ZnMg$_3$SeS$_3$ [Cm, #8]
functional: r2SCAN meta-GGA
ΔE$_{mix}$ vs. Cm Mg$_3$ZnSe$_4$ and Cm Mg$_3$ZnS$_4$: -6.893 meV per atom